Computed values

r2SCAN+rVV10 run on NbHf₂Se₆ (C2/m, no. 12) finished: electrons per atom (filled shells, Hf 5d) = 2.7, electrons per atom (filled shells, Nb 4d) = 3.9, electrons per atom (filled shells, Se 4p) = 4.4, band centre from the Fermi level (filled shells, Se 4p) = -3.23 eV
r2SCAN run on Na₂SnCO₇S (P2₁/m, no. 11) finished: electrons per atom (filled shells, Sn 5s) = 1.8, band centre from the valence band top (filled shells, Sn 5s) = -3.50 eV, electrons per atom (filled shells, Sn 5p) = 1.1, band centre from the valence band top (filled shells, Sn 5p) = -3.74 eV, electrons per atom (filled shells, C 2p) = 1.4, band centre from the valence band top (filled shells, C 2p) = -6.46 eV
r2SCAN run on ThAg₆F₁₂ (R3̄, no. 148) finished: electrons per atom (filled shells, Ag 4d) = 9.7, band centre from the Fermi level (filled shells, Ag 4d) = -1.66 eV, electrons per atom (filled shells, Th 6d) = 1.1, band centre from the Fermi level (filled shells, Th 6d) = -5.13 eV, electrons per atom (filled shells, Th 5f) = 0.6, band centre from the Fermi level (filled shells, Th 5f) = -4.24 eV
r2SCAN run on Hf2CuIn (P4/mmm) finished: electrons per atom (filled shells, Hf 5d) = 3.2, band centre from the Fermi level (filled shells, Hf 5d) = -2.02 eV, electrons per atom (filled shells, Cu 3d) = 9.6, band centre from the Fermi level (filled shells, Cu 3d) = -3.57 eV, electrons per atom (filled shells, In 5s) = 1.0, band centre from the Fermi level (filled shells, In 5s) = -6.42 eV
r2SCAN run on Al₄V₈CN₃ (P3̄m1, no. 164) finished: electrons per atom (filled shells, V 3d) = 3.8, band centre from the Fermi level (filled shells, V 3d) = -2.57 eV, electrons per atom (filled shells, Al 3p) = 2.3, band centre from the Fermi level (filled shells, Al 3p) = -3.64 eV, electrons per atom (filled shells, C 2p) = 3.2, band centre from the Fermi level (filled shells, C 2p) = -4.68 eV
r2SCAN run on YbFe6Ge6 (P6/mmm) finished: electrons per atom (filled shells, Yb 5d) = 2.6, band centre from the Fermi level (filled shells, Yb 5d) = -4.52 eV, electrons per atom (filled shells, Yb 4f) = 13.6, band centre from the Fermi level (filled shells, Yb 4f) = -0.43 eV, electrons per atom (filled shells, Fe 3d) = 6.8, band centre from the Fermi level (filled shells, Fe 3d) = -2.86 eV
r2SCAN run on IrCo₅ (Amm2, no. 38) finished: electrons per atom (filled shells, Co 3d) = 7.7, band centre from the Fermi level (filled shells, Co 3d) = -2.70 eV, electrons per atom (filled shells, Ir 5d) = 8.0, band centre from the Fermi level (filled shells, Ir 5d) = -3.70 eV
r2SCAN run on GaPdSrSi₂ (I4̄m2, no. 119) finished: electrons per atom (filled shells, Pd 4d) = 9.4, band centre from the Fermi level (filled shells, Pd 4d) = -3.64 eV, electrons per atom (filled shells, Ga 4s) = 1.1, band centre from the Fermi level (filled shells, Ga 4s) = -7.46 eV, electrons per atom (filled shells, Ga 4p) = 2.3, band centre from the Fermi level (filled shells, Ga 4p) = -4.38 eV
r2SCAN+rVV10 run on IrY₇Br₁₂ (R3̄, no. 148) finished: electrons per atom (filled shells, Y 4d) = 1.8, band centre from the valence band top (filled shells, Y 4d) = -3.27 eV, electrons per atom (filled shells, Ir 5d) = 7.7, band centre from the valence band top (filled shells, Ir 5d) = -3.02 eV, electrons per atom (filled shells, Br 4p) = 5.4, band centre from the valence band top (filled shells, Br 4p) = -5.40 eV
r2SCAN+rVV10 run on C28H18Br4CuF2N2O2 (C2) finished: electrons per atom (filled shells, N 2p) = 3.5, band centre from the valence band top (filled shells, N 2p) = -4.97 eV, electrons per atom (filled shells, H 1s) = 0.7, band centre from the valence band top (filled shells, H 1s) = -6.27 eV, electrons per atom (filled shells, Cu 3d) = 9.3, band centre from the valence band top (filled shells, Cu 3d) = -2.32 eV
r2SCAN+rVV10 run on C13H14N4S (Pc) finished: electrons per atom (filled shells, C 2p) = 2.7, band centre from the valence band top (filled shells, C 2p) = -5.39 eV, electrons per atom (filled shells, H 1s) = 0.7, band centre from the valence band top (filled shells, H 1s) = -6.16 eV, electrons per atom (filled shells, N 2p) = 3.5, band centre from the valence band top (filled shells, N 2p) = -4.66 eV
r2SCAN+rVV10 run on UAgBr₆ (P3̄1m, no. 162) finished: electrons per atom (filled shells, Ag 4d) = 9.9, band centre from the valence band top (filled shells, Ag 4d) = -2.40 eV, electrons per atom (filled shells, U 6d) = 2.6, electrons per atom (filled shells, U 5f) = 2.8, band centre from the valence band top (filled shells, U 5f) = -1.06 eV, electrons per atom (filled shells, Br 4p) = 5.2
r2SCAN+rVV10 run on TcLiRbBr₆ (P3̄1c, no. 163) finished: electrons per atom (filled shells, Rb 4p) = 6.0, band centre from the valence band top (filled shells, Rb 4p) = -9.43 eV, electrons per atom (filled shells, Tc 4d) = 5.3, band centre from the valence band top (filled shells, Tc 4d) = -2.63 eV, electrons per atom (filled shells, Br 4p) = 5.4, band centre from the valence band top (filled shells, Br 4p) = -1.59 eV
r2SCAN run on Al₂₁Rh₄ (Cmce, no. 64) finished: electrons per atom (filled shells, Rh 4d) = 8.5, band centre from the Fermi level (filled shells, Rh 4d) = -3.80 eV, electrons per atom (filled shells, Al 3p) = 2.1, band centre from the Fermi level (filled shells, Al 3p) = -3.95 eV
r2SCAN run on GdBi2O4Br (P4/mmm) finished: electrons per atom (filled shells, Gd 5d) = 1.1, band centre from the valence band top (filled shells, Gd 5d) = -2.94 eV, electrons per atom (filled shells, Gd 4f) = 7.1, band centre from the valence band top (filled shells, Gd 4f) = -2.42 eV, electrons per atom (filled shells, Bi 6s) = 1.7, band centre from the valence band top (filled shells, Bi 6s) = -8.34 eV
r2SCAN run on Ga₁₆Pd₃Y₄ (P4/mmm, no. 123) finished: electrons per atom (filled shells, Ga 4p) = 2.0, band centre from the Fermi level (filled shells, Ga 4p) = -3.72 eV